DFT results

* transition state of the gas-phase protolysis Ni(CH2CHCH2)Cp + HCl → NiCpCl + CH3CHCH2, on the triplet surface: ωB97X-D3(BJ) Ni···C separation in the bond undergoing cleavage 1.97 angstrom, Ni-C Mayer bond order (breaking bond) 1.09, H···Cl separation in the bond undergoing cleavage 1.30 angstrom, H-Cl Mayer bond order (breaking bond) 0.90, length of the forming Ni–Cl bond 3.53 angstrom, Mayer bond order of the incipient Ni···Cl bond 0.05
* V_O–2H complex near the a-Al₂O₃/bixbyite In₂O₃(001) interface, 4.7 Å from interface 1, on the bixbyite In₂O₃ side: HSE06 (remark: one site in one model; not checked against measurements) binding energy (positive if bound) relative to 2 separate atoms of interstitial H 7.3 Å into the bixbyite In2O3 (Fermi level at the CBM of bixbyite In2O3) 0.12 eV
* L21 Ru₂NbAl: r2SCAN + Boltzmann transport with electron-phonon scattering (remark: this method missed its lab check on Hall coefficients for a constant mean free path; its Fermi surface is small, so slight doping could change this greatly; it has a gap, or nearly one, in some functional, so may be no metal) initial slope dρ_H/dB of the ordinary Hall resistivity at 295 K (negative if electron-like) -97.1 ×10⁻¹⁰ m³/C, Hall mobility limited by electron-phonon scattering at T = 295 K 200 cm²/(V s)
* a-InGaZnO (In:Ga:Zn = 2:2:1), O atom (bonded to 2 In and 2 Zn; to 3 In and 1 Zn without the defect; 2.51 Å from the defect) at interstitial H (charge -1; as H on metal; nearest metals Zn at 1.9 Å, In at 1.9 Å, In at 2.1 Å, In at 3.2 Å and In at 3.3 Å): r²SCAN (remark: such values missed their lab check; a learned potential made the glass; usually not the lowest form at this charge) C_Q(¹⁷O) 3.50 MHz, electric field gradient asymmetry parameter 0.56
* 2L α-In₂Se₃ (tetrahedral sides outward, AbBcA/BaCcB → AbBcA/CbAaC sliding), strain: -2% biaxial, stacking order: bottom → top, anions: uppercase: HSE06-D3(BJ) on r2SCAN+rVV10 geometries (remark: not checked against measurements; a layer's own planes slip at some shifts, so it may keep its form only by symmetry) Δ(V_vac,top − V_vac,bottom) -26.7 mV, switchable out-of-plane polarization P_2D (half the absolute change in dipole per area) 0.118 pC/m
* reaction TiF₂(OH)(g) + e⁻ → TiF(OH)⁻(g) + F(g): r2SCAN-D4//ωB97X-D3(BJ) (remark: not checked against measurements) thermochemical threshold at 0 K 5.94 eV
* Ir(111) with a quarter monolayer of O adsorbed at fcc hollows in a (2×2) pattern, surface Ir atom (bonded to O and 9 Ir, and to O of the adsorbate; 1.1 Å below the adsorbate-free surface's top heavy atom; one of 2 alike) beside adsorbed atomic O, at a coverage of 0.98/nm²: RPBE ΔSCF on r2SCAN+rVV10 geometries Ir 4f7/2 core-level binding energy relative to E_F (calibrated against one experimental peak) 61.01 eV, ΔBE(Ir 4f7/2) vs. the substrate peak 0.20 eV
* reaction AlCl₃(a) → AlCl₂(a) + Cl(a) on Al-terminated γ-TiAl(110): r2SCAN+rVV10//rev-vdW-DF2 (remark: the same calculation in rev-vdW-DF2 missed its lab check; the slab's lower magnetic state isn't used) intrinsic activation energy of the surface step, from the adsorbed reactant 0.28 eV, energy of the activated complex relative to the reactant in the gas phase -1.85 eV